Computed values

According to LAK on r2SCAN geometries, a Zn atom (bonded to 4 O at 1.89 to 2.11 Å) (the 3rd highest in coupling of 3 such) in amorphous ternary oxide containing gallium and zinc in a mole ratio of 1 to 5 (undefected host, quenched structure no. 3) (remark: such values missed their lab check; a learned potential made the glass) has a ⁶⁷Zn C_Q of -28.7 MHz. At the RPBE on r2SCAN geometries level, substitutional Ge on the Ru site in amorphous Ru₃₇Ta₃₇N₂₆ (arithmetic mean over sites) (remark: not checked against measurements; a learned potential made the glass; some hops end in hardly any well; only 1 site gave a value; sites were chosen for an easy hop of the host's atom) shows a barrier to jump into a neighbouring Ru vacancy of 1.16 eV. At the r2SCAN+rVV10 level, O3 adsorbed on InP(100)-(2×2), ending in P dimers with one H each (coverage 0.72 per nm², intact) (remark: not checked against measurements; at best metastable, as a reacted form is lower in r2SCAN+rVV10; a bond of the surface opens) shows an energy of adsorption, negative when adsorption is favorable of -2.90 eV. According to LAK on r2SCAN geometries, an O atom (bonded to 3 In and 1 Ga; 3.41 Å from the defect) at an O vacancy holding one H (charge +1; as H on metal; the missing O was bonded to 3 In; nearest metals In at 2.0 Å, In at 2.5 Å, In at 3.2 Å, In at 3.3 Å and Ga at 3.5 Å) in a-In–Ga–Zn–O with cation ratio In:Ga:Zn = 3:2:1 (remark: such values missed their lab check; a learned potential made the glass; the sign means little, as η is near 1) has a ¹⁷O quadrupolar coupling constant C_Q of 2.74 MHz. According to r2SCAN molecular dynamics, the recoil ejection of SO2 from the surface of monolayer of MoS2, then modified (S replaced by 2 O: 5.7 per nm²) (kick along the outward normal to the group SO2 as a whole, which has 2 S-O bonds to the surface and whose S lies 0.71 Å below the highest atom, 1.40 nm² cell at 0 K, one trajectory after a recoil of 1.678 eV) (remark: may be off, as the trajectory didn't conserve energy well) has a polar ejection angle θ of SO₃ at the moment of escape of 14 degrees, a surface-parallel component of the SO₃ translational energy at escape of 0.01 eV, a ro-vibrational KE of SO₃ upon detachment from the surface of 0.26 eV, an instantaneous kinetic energy of the substrate atoms as the SO₃ breaks clear of 0.75 eV and a maximum displacement magnitude among slab atoms when the SO₃ has just cleared the surface of 0.96 Å. According to r2SCAN with HSE06 band edges, a W(Si) center in tetragonal hafnium orthosilicate in I4₁/amd (remark: such peaks were too low in GaN) has an Eem (radiative e⁻ capture, initial charge +2) of 2.59 eV. According to binary-encounter-Bethe (BEB) theory on G0W0 levels//ωB97X-D3(BJ), gaseous MoH2Cl4 (name: tetrachlorodihydridomolybdenum) (remark: not checked against measurements) has a ⟨σ_ion v⟩ for Maxwellian electrons at kT_e = 2 eV of 3.9e-16 m³/s, a ⟨σ_ion v⟩ for Maxwellian electrons at kT_e = 3 eV of 3.7e-15 m³/s, a ⟨σ_ion v⟩ for Maxwellian electrons at kT_e = 5 eV of 2.7e-14 m³/s and a ⟨σ_ion v⟩ for Maxwellian electrons at kT_e = 10 eV of 1.4e-13 m³/s. At the r2SCAN+rVV10 level, a free-standing (001) film of 6 cation layers cut from tetragonal (P42/nmc) ZrO2 (indexed on a 3.6 × 3.6 × 5.2 Å cell, with 4 H2O taken up on each face per 26 Å² cell) (remark: not checked against measurements; it may have no barrier to the lower form; only metastable) shows a ΔE above the lowest-energy configuration found for the same film of 63 meV per cation. At the PBE0-D3(BJ)/SMD//B3LYP-D4 with no outer waters level, the aqueous conversion of [Bi(C2H5O7P2)(H2O)4] (roughly pentagonal bipyramidal, singlet, ligand bound by 1 alcohol O and 2 phosphoryl O, protonated at phosphoryl O ×2) to [Bi(C2H5O7P2)(H2O)3] (square pyramidal, singlet, ligand bound by 2 phosphoryl O, protonated at alcohol O and phosphoryl O) (balanced by liquid water; ligand, in any protonation state: 1-hydroxyethane-1,1-diphosphonate) (remark: not checked against measurements) shows a change in standard Gibbs free energy at 25 °C of 3.0 kJ mol⁻¹. At the r2SCAN level, a Zn atom (bonded to 4 O; 3.21 Å from the defect) at interstitial H (charge -1; as H on metal; nearest metals Zn at 1.6 Å, Zn at 1.7 Å, Zn at 3.2 Å, Zn at 3.2 Å and Zn at 3.2 Å) in amorphous ternary oxide containing indium and zinc in a mole ratio of 1 to 2 (remark: not checked against measurements; a learned potential made the glass; usually not the lowest form at this charge; without the cell's charged background, about 0.2 eV higher per unit of positive charge; with the core hole its sign may differ) shows a Zn 1s XPS binding energy shift (initial-state approximation) referenced to the mean of all Zn sites in the defect-free film of -0.20 eV and an initial-state zinc 1s core-electron binding energy minus that of the same atom without the defect of -0.11 eV. At the r2SCAN+rVV10 level, the reaction O-H* + BMe3 → O-BMe2* + CH4 (first ligand exchange) on hydroxylated α-phase Al₂O₃(0001) at 15.3 bridging OH per nm² (1.37 nm² supercell) (remark: this method missed its lab check on barriers) shows a transition-state energy above the adsorbed reactants of 1.40 eV, an E(TS) − E(separated reactants) of 0.86 eV, a ΔE‡_rev (adsorbed products → TS) of 2.34 eV and an overall kinetic barrier (largest E_later − E_earlier over all pairs of states, counting desorption) of 1.40 eV. According to RPBE//rev-vdW-DF2, *SiHCl₃ → *SiCl₃ + *H over Cu(111) has a TS energy vs. gas-phase reactant of 0.84 eV. At the HSE06 level, a Co(In) center in bixbyite indium sesquioxide (In sublattice position coordinated by 6 O atoms, mean separation 2.18 Å, total spin magnetization 4 μB (charge state 0), 3 μB (charge state -1)) (remark: the host also self-traps holes; such energies were too low in their lab check) shows a vertical photoluminescence energy for hole capture at charge -1 of 1.19 eV. According to transition-state theory on HSE06-D3(BJ)//r2SCAN+rVV10, the reaction O-SiH(NMe2)2* + NH3 → O-Si(NH2)(NMe2)2* + H2 (co-reactant's ligand exchange; following O-H* + SiH(NMe2)3 → O-SiH(NMe2)2* + HNMe2; the grafted Si is bonded to one O of the surface) on α-cristobalite SiO₂(101) with a single-silanol surface concentration of 4.9 × 10¹⁴ cm⁻² (1.63 nm² supercell) (remark: r2SCAN+rVV10 missed its lab check on barriers; a higher saddle may lie on the way) has a log10 of the gas-surface reaction rate per available site (s⁻¹) at a reactant partial pressure of 1 Torr and 100 °C of -12.2, a log10 of the gas-surface reaction rate per available site (s⁻¹) at a reactant partial pressure of 1 Torr and 200 °C of -9.3, a log10 of the gas-surface reaction rate per available site (s⁻¹) at a reactant partial pressure of 1 Torr and 300 °C of -7.4, a log10 of the gas-surface reaction rate per available site (s⁻¹) at a reactant partial pressure of 1 Torr and 400 °C of -6.1, a log10 k for the surface reaction of the adsorbed reactant (k in s⁻¹, 100 °C) of -10.1 and a log10 k for the surface reaction of the adsorbed reactant (k in s⁻¹, 200 °C) of -5.6. At the r2SCAN on HSE06 geometries level, the (Ti(Hf)–Oᵢ) defect complex in monoclinic hafnium dioxide in P2₁/c (charge -1, spin 1/2, about C1 symmetry, nucleus: O with 3 Hf at 2.05 to 2.10 Å, 4.43 Å from the atom with the most spin) (remark: this charge is never the stable one) shows a spin density integrated over the atom's Voronoi cell of 0.022 electrons. At the HSE06 on r2SCAN geometries level, an In atom (bonded to 6 O; to 7 O without the defect; 2.62 Å from the defect) at interstitial H (charge -1; as a hydroxyl; nearest metals Ga at 2.3 Å, Ga at 2.6 Å, In at 2.6 Å, Ga at 2.6 Å and In at 2.7 Å) in amorphous ternary oxide containing indium and gallium in a mole ratio of 1 to 1 (remark: such values missed their lab check, which had only other elements; a learned potential made the glass; metals trap two of the electrons, and in HSE06 such forms are almost never as stable as charge +1; includes a lasting rearrangement of the glass) shows a quadrupole coupling constant C_Q of ¹¹⁵In of -191 MHz. At the RPBE level, an N dangling bond (backed by two Si) near the interface of Si3N4 on GaN(1-100) (3.4 Å into the amorphous Si3N4 from interface 2, total charge 0, reaction: N• + H2 → N-H + H) (remark: one path at one site in one model; the released atom ends up bonded, not free; more than one step, with one saddle converged; not checked against measurements) shows a forward barrier height of 0.11 eV. At the ωB97M-V//r2SCAN+rVV10 with a CCSD(T) cluster correction level, the etch step (*Ge)2(*GeH)Ge(SH) + H2O(g) → (*Ge)2(*GeH)Ge(OH) + H2S(g) (H2O replacing SH) on Ge(100)-(2×1), with one SH and one H on each dimer, and every SH on the same side of the row (at a site where one Ge atom starts bonded to S at 2.26, Ge at 2.45, Ge at 2.46, Ge at 2.50 Å, 1.28 nm² cell) (remark: r2SCAN+rVV10 missed its lab check on barriers) shows a ΔE‡ relative to the adsorbed state of 1.40 eV, an energy of the TS referenced to the separated reactants of 1.01 eV and a barrier for the reverse step, starting from the adsorbed products of 0.76 eV. At the HSE06 ΔSCF on r2SCAN geometries level, a Ga atom (neighbours O at 1.84, 1.85, 1.88, 1.95 and 2.07 Å; nearest metal Ga at 2.84 Å) in amorphous ternary oxide containing indium and gallium in a mole ratio of 1 to 2 (undefected host, quenched structure no. 4) (remark: not checked against measurements; a learned potential made the glass) shows a ΔBE(Ga 2p) relative to the Ga mean in the defect-free film of -0.20 eV. At the r2SCAN+rVV10 level, a tetragonal P4mm PbZr₀.₅Ti₀.₅O₃(001) ferroelectric capacitor with Al(001) electrodes under short-circuit boundary conditions (16 cation planes thick, ending in (Zr,Ti)O2 below and PbO above, ordered alloy, fcc Al strained to fit the film, abrupt single-domain model, polarized away from the top interface, at the interface that the polarization points away from) (remark: not checked against measurements) shows an areal density of O(film)–Al(electrode) contacts of 6.3 per nm², a closest O(film)···Al(electrode) contact of 1.73 Å, a mean contact distance between the film's oxygen and the electrode's aluminum atoms of 1.74 Å, an areal density of Pb(film)–Al(electrode) contacts of 6.3 per nm², a closest Pb(film)···Al(electrode) contact of 3.12 Å and a mean contact distance between the film's lead and the electrode's aluminum atoms of 3.12 Å. According to LAK on r2SCAN geometries, Pmc2₁ MgZnO₂ with an Al-for-Mg substitution level of 3.12% (6.6×10²⁰ cm⁻³) (ordered alloy, periodically repeated neutral dopants, lattice constants fixed at the undoped r2SCAN values, no SOC) (remark: not checked against measurements) has a ΔE_VBM (doped minus undoped, host cores aligned) of -0.015 eV, a valence-band-edge spectral weight after doping of 95 %, an Al character at the top of the valence band of 0.0 %, a host-core-aligned shift of the conduction band minimum (CBM) with doping of -0.051 eV, an unfolded weight at the conduction band edge Ec of 99 % and a percentage contribution of aluminum to the conduction band minimum (CBM) of 0.7 %. According to r2SCAN, an H atom (neighbours Zn at 1.60 Å (which has 3 O), Zn at 1.69 Å (4 O); nearest O at 2.27 and 2.57 Å) at an O vacancy with one H 2.4 Å away (charge 0; as H on metal; the missing O was bonded to 2 In and 2 Zn; the metals nearest to the vacant site are In at 1.8 Å, In at 2.0 Å, In at 2.5 Å, Zn at 2.5 Å and Zn at 2.8 Å) in a-In–Ga–Zn–O with cation ratio In:Ga:Zn = 5:1:6 (remark: not checked against measurements; a learned potential made the glass; it may ionize in a larger cell; this form is never the stable one in HSE06) has an isotropic ¹H HFCC of 72.5 MHz, a principal hyperfine parameter Aii of ¹H (smallest in magnitude) of 71.0 MHz, a principal ¹H hyperfine coupling constant of intermediate magnitude of 71.1 MHz and a principal ¹H hyperfine coupling constant of greatest magnitude of 75.3 MHz. According to r2SCAN, planar-constrained hexagonal h-AlN with 16.7% of the cations replaced by Zn and 16.7% by Hf (epitaxially strained to the (0001) plane of the wurtzite phase at -3% biaxial strain, single Al₃₂Zn₈Hf₈N₄₈ SQS) (remark: not checked against measurements) has an a of 3.122 Å and a lattice constant c of 5.121 Å. At the r2SCAN+rVV10 level, a top Cu atom (originally bonded to 3 Cl) carrying 1 CF3COO (the surface has 1 Cl fewer) on CuCl(110) slab (1.60 nm² surface cell) (remark: the whole slab distorted, so it may not be the real surface) shows a Cu Bader charge of 0.64 e, a total ligand charge by Bader partitioning of -0.77 e, an outward displacement Δz of the copper atom of -0.09 Å, a length of the shortest bond between Cu and a surface atom of 2.22 Å and a number of remaining Cu–surface bonds of 2.